Computed values

According to r2SCAN+rVV10//rev-vdW-DF2, the reaction Sc(N(CH3)2)3* → Sc(N(CH3)2)2* + N(CH3)2* on Al/Sc-terminated Al3Sc(111) precovered with 5.4 C2H5 per nm² (A = 2.03 nm²) (remark: the same calculation in rev-vdW-DF2 missed its lab check on clean surfaces' barriers; the layer rearranges into a higher form than its reference, and a lower one may exist; it binds differently on the clean surface) has a coverage-induced shift of the transition-state energy from its clean-surface value, both relative to the gas phase of 3.13 eV. According to rev-vdW-DF2, the splitting of surface-bound HI into hydrogen and iodine adatoms on the (110) face of molybdenum already carrying 4.5 N(CH3)2 per square nanometer (A = 1.12 nm²) (remark: this method missed its lab check on clean surfaces' barriers; the layer rearranges into a higher form than its reference, and a lower one may exist; the clean surface was searched harder than the layer; the saddle is mainly another motion than the bond's breaking; the clean surface's value is doubtful) has a coverage-induced shift of the transition-state energy from its clean-surface value, both relative to the gas phase of 0.73 eV. At the r2SCAN+rVV10//rev-vdW-DF2 level, the reaction Rh(EtCp)(cod)* → Rh(EtCp)* + cod* on Rh(111) precovered with 10.2 H per nm² (1.57 nm² cell, cod: 1,5-cyclooctadiene) (remark: the same calculation in rev-vdW-DF2 missed its lab check on clean surfaces' barriers; DFT didn't follow the whole path; the slab's lower magnetic state isn't used; the clean surface's value is doubtful) shows a coverage-induced shift of the transition-state energy from its clean-surface value, both relative to the gas phase of 0.09 eV. At the rev-vdW-DF2 level, TaI2(ads) → TaI(ads) + I(ads) on Al3Ta(110) (Al termination, C precoverage 9.3 nm⁻²) (A = 1.4 nm²) (remark: this method missed its lab check on clean surfaces' barriers; the layer has a lower arrangement that the search missed; the surface itself rearranges; counts from the reactant's rearranged layer; the top may be too high, as its layer is in a higher form than the reactant's; the search may have missed a lower arrangement of the layer; may include a further rebuilding of the surface) shows a coverage-induced shift of the transition-state energy from its clean-surface value, both relative to the gas phase of -1.91 eV. At the r2SCAN+rVV10//rev-vdW-DF2 level, WOF4(a) → WOF3(a) + F(a) on Si-terminated t-WSi2(112) predosed to a coverage of 6.4 Cl atoms/nm² (A = 1.24 nm²) (remark: the same calculation in rev-vdW-DF2 missed its lab check on clean surfaces' barriers; the layer has a lower arrangement that the search missed; the surface itself rearranges; may include a further rebuilding of the surface; it binds differently on the clean surface; the clean surface's value is doubtful) shows a coverage-induced shift of the transition-state energy from its clean-surface value, both relative to the gas phase of 1.01 eV. According to optB88-vdW//rev-vdW-DF2, the reaction Co(CO)3(NO)* → Co(CO)2(NO)* + CO* on Si-terminated CoSi2(111) precovered with 8.1 Cl per nm² (1.12 nm² cell) (remark: the same calculation in rev-vdW-DF2 missed its lab check on clean surfaces' barriers; the surface itself rearranges; the clean surface's value is doubtful) has a coverage-induced shift of the transition-state energy from its clean-surface value, both relative to the gas phase of 0.98 eV. According to optB88-vdW//rev-vdW-DF2, the reaction Ir(acac)(CO)2* → Ir(CH3C(O)CC(CH3)O)(CO)2* + H* on Ir(211) precovered with 2.2 Si per nm² (1.82 nm² cell, acac: acetylacetonate) (remark: the same calculation in rev-vdW-DF2 missed its lab check on clean surfaces' barriers; it binds differently on the clean surface) has a coverage-induced shift of the transition-state energy from its clean-surface value, both relative to the gas phase of 0.56 eV. At the rev-vdW-DF2 level, the reaction SiH3Cl* → SiH2Cl* + H* on Si-terminated tetragonal MoSi2(112) precovered with 4.0 N(CH3)2 per nm² (A = 1.24 nm²) (remark: this method missed its lab check on clean surfaces' barriers; it binds differently on the clean surface) shows a coverage-induced shift of the transition-state energy from its clean-surface value, both relative to the gas phase of 0.43 eV. According to optB88-vdW//rev-vdW-DF2, bond scission in Co(CO)3(NO)* to give Co(CO)2(NO)* and CO* on the CoAl(110) slab terminated by Al and Co and precovered with cobalt at 17.6 atoms/nm² (A = 0.91 nm²) (remark: the same calculation in rev-vdW-DF2 missed its lab check on clean surfaces' barriers; only an estimate, as no saddle converged; the clean surface's value is doubtful; further bonds break past the saddle) has a coverage-induced shift of the transition-state energy from its clean-surface value, both relative to the gas phase of -0.84 eV. At the RPBE//rev-vdW-DF2 level, the reaction AlH3(N(CH3)3)* → AlH2(N(CH3)3)* + H* on Al-terminated θ-CuAl2(001) precovered with 2.2 Me-amd per nm² (1.83 nm² cell, Me-amd: N,N'-dimethylacetamidinate) (remark: the layer has a lower arrangement that the search missed; the layer rearranges into a higher form than its reference, and a lower one may exist; the clean surface's cell may differ in width) shows a coverage-induced shift of the transition-state energy from its clean-surface value, both relative to the gas phase of 1.54 eV. At the RPBE//rev-vdW-DF2 level, the reaction PtCl2(CO)2* → PtCl2(CO)* + CO* on Si-terminated PtSi(011) (axes b < a < c) precovered with 5.7 Cl per nm² (A = 1.58 nm²) (remark: the saddle has no imaginary mode on a rigid slab; the surface itself rearranges; the layer rearranges into a higher form than its reference, and a lower one may exist; it binds differently on the clean surface; the clean surface's value is doubtful) shows a coverage-induced shift of the transition-state energy from its clean-surface value, both relative to the gas phase of 3.56 eV. According to RPBE//rev-vdW-DF2, the reaction Ni(acac)2* → Ni(acac)* + acac* on Al/Ni-terminated NiAl(110) precovered with 21.9 Ni per nm² (1.64 nm² cell, acac: acetylacetonate) (remark: may include the slab's own magnetism; only an estimate, as no saddle converged; it binds differently on the clean surface; the clean surface's value is doubtful) has a coverage-induced shift of the transition-state energy from its clean-surface value, both relative to the gas phase of -0.35 eV. At the r2SCAN+rVV10//rev-vdW-DF2 level, the reaction HI* → H* + I* on Ru(0001) precovered with 1.3 cod per nm² (1.59 nm² cell, cod: 1,5-cyclooctadiene) (remark: the same calculation in rev-vdW-DF2 missed its lab check on clean surfaces' barriers; the clean surface's value is doubtful; the saddle is mainly another motion than the bond's breaking; the clean surface's cell may differ in width) shows a coverage-induced shift of the transition-state energy from its clean-surface value, both relative to the gas phase of 0.25 eV. At the optB88-vdW//rev-vdW-DF2 level, the reaction SiHCl3* → SiHCl2* + Cl* on Ru/Si-terminated CsCl-type RuSi(110) with 16.5 Ru per nm² preadsorbed (A = 0.97 nm²) (remark: the same calculation in rev-vdW-DF2 missed its lab check on clean surfaces' barriers; the program warned about an electronic state; the saddle is mainly another motion than the bond's breaking; the clean surface's value is doubtful; further bonds break past the saddle) shows a coverage-induced shift of the transition-state energy from its clean-surface value, both relative to the gas phase of -0.88 eV. According to optB88-vdW//rev-vdW-DF2, the reaction SiH3Cl* → SiH3* + Cl* on Si-terminated NbSi2(10-12) precovered with 3.9 N(CH3)2 per nm² (A = 1.53 nm²) (remark: the same calculation in rev-vdW-DF2 missed its lab check on clean surfaces' barriers; the layer rearranges into a higher form than its reference, and a lower one may exist; only an estimate, as no saddle converged; it binds differently on the clean surface) has a coverage-induced shift of the transition-state energy from its clean-surface value, both relative to the gas phase of 0.67 eV. At the r2SCAN+rVV10//rev-vdW-DF2 level, SiHCl3(ads) → SiCl3(ads) + H(ads) on Mo3Si(110) (Si termination, Cl precoverage 8.9 nm⁻²) (A = 1.35 nm²) (remark: the same calculation in rev-vdW-DF2 missed its lab check on clean surfaces' barriers; the layer rearranges into a higher form than its reference, and a lower one may exist; DFT didn't follow the whole path; it binds differently on the clean surface; the clean surface's value is doubtful) shows a coverage-induced shift of the transition-state energy from its clean-surface value, both relative to the gas phase of 2.92 eV. According to RPBE//rev-vdW-DF2, the reaction TiCpCl3* → TiCpCl2* + Cl* on Si-terminated C54-TiSi2(111) precovered with 7.3 CH3 per nm² (1.36 nm² cell) (remark: the barrier may be too high, as the path starts above the reactants' lowest state; the surface itself rearranges; counts from the reactant's rearranged layer; the top may be too high, as its layer is in a higher form than the reactant's; may include a further rebuilding of the surface; it binds differently on the clean surface) has a coverage-induced shift of the transition-state energy from its clean-surface value, both relative to the gas phase of 0.96 eV. At the optB88-vdW//rev-vdW-DF2 level, the reaction Ta(CH3)3Cl2* → Ta(CH3)3Cl* + Cl* on Si-terminated TaSi2(10-12) precovered with 3.9 N(CH3)2 per nm² (A = 1.53 nm²) (remark: the same calculation in rev-vdW-DF2 missed its lab check on clean surfaces' barriers; it binds differently on the clean surface) shows a coverage-induced shift of the transition-state energy from its clean-surface value, both relative to the gas phase of 1.55 eV. According to optB88-vdW//rev-vdW-DF2, TiF2(ads) → TiF(ads) + F(ads) on Al3Ti(110) (Al termination, C precoverage 10.7 nm⁻²) (A = 1.4 nm²) (remark: the same calculation in rev-vdW-DF2 missed its lab check on clean surfaces' barriers; the layer has a lower arrangement that the search missed; the saddle has no imaginary mode on a rigid slab; the surface itself rearranges; counts from the reactant's rearranged layer; the top may be too high, as its layer is in a higher form than the reactant's; may include a further rebuilding of the surface; the saddle is mainly another motion than the bond's breaking) has a coverage-induced shift of the transition-state energy from its clean-surface value, both relative to the gas phase of -2.70 eV. At the r2SCAN+rVV10//rev-vdW-DF2 level, the reaction SiH3CH3* → CH3* + SiH3* on Ni/Si-terminated NiSi(111) precovered with 1.7 CH2CHCH2 per nm² (1.16 nm² cell) (remark: the same calculation in rev-vdW-DF2 missed its lab check on clean surfaces' barriers; the clean surface was searched harder than the layer; it binds differently on the clean surface) shows a coverage-induced shift of the transition-state energy from its clean-surface value, both relative to the gas phase of -0.56 eV.